Calculated properties

Task: estimate the optB88-vdW result for NbMo$_{3}$S$_{8}$ (niobium molybdenum sulfide) in Pmm2 (remark: doubtful).
Answer: density of states within about 0.4 eV of the Fermi level 0.237 states/eV per atom

Q: What does DFT (r2SCAN) give for As in Cmce?
A: The density of states within about 0.4 eV of the Fermi level is 0.085 states/eV per atom.

Task: estimate the r2SCAN+rVV10 result for TiMoN2 in P3m1.
Answer: density of states within about 0.4 eV of the Fermi level 0.491 states/eV per atom

Task: estimate the DFT (LDA) result for a neutral K vacancy in KSb2 in Fd-3m (24-atom cell) (remark: doubtful: the k-mesh, or the interpolation on it, may be too coarse).
Answer: density of states within about 0.4 eV of the Fermi level 0.277 states/eV per atom

Q: What does DFT (PBE) give for Ta$_{3}$Nb$_{3}$Ru$_{2}$C$_{4}$ (tantalum niobium ruthenium carbide) in P$\bar{3}$m1?
A: The density of states within about 0.4 eV of the Fermi level is 0.554 states/eV per atom.

Task: estimate the DFT (PBE) result for substitutional Ga on the As site in SrPtAs (strontium platinum arsenide) in P6$_{3}$/mmc (1 in 8) (remark: doubtful).
Answer: density of states within about 0.4 eV of the Fermi level 0.502 states/eV per atom

Q: What does r2SCAN+D3(BJ)-ATM+SOC give for WC-type TaN?
A: The density of states within about 0.4 eV of the Fermi level is 0.033 states/eV per atom.

Q: What does DFT (PBE) give for substitutional Pd on the Pt site in LiMg$_{2}$Pt intermetallic in R$\bar{3}$m (under +2% of biaxial strain in the (111) plane, 12.5% Pd)?
A: The density of states within about 0.4 eV of the Fermi level is 0.360 states/eV per atom.

Q: What does DFT (r2SCAN) give for substitutional Ti on the Hf site (site 2 of 2) in Hf$_{2}$ZrSe$_{3}$Te$_{3}$ in P3m1 (1 in 8)?
A: The density of states within about 0.4 eV of the Fermi level is 0.196 states/eV per atom.

Task: estimate the DFT (LDA) result for substitutional Bi on the As site in Ag$_{3}$AsS$_{4}$ in P$\bar{4}$3m (1 in 4) (remark: doubtful).
Answer: density of states within about 0.4 eV of the Fermi level 0.302 states/eV per atom

Q: What does DFT (PBEsol) give for Cs$_{2}$Os$_{4}$O$_{11}$N in P1 (far pair)?
A: The density of states within about 0.4 eV of the Fermi level is 0.533 states/eV per atom and the interaction energy of the pair (negative for attraction) is 0.161 eV.

Task: estimate the DFT (r2SCAN) result for substitutional Sc on the Lu site in CsCl-type LuIr (6.25% Sc) (remark: doubtful).
Answer: density of states within about 0.4 eV of the Fermi level 0.344 states/eV per atom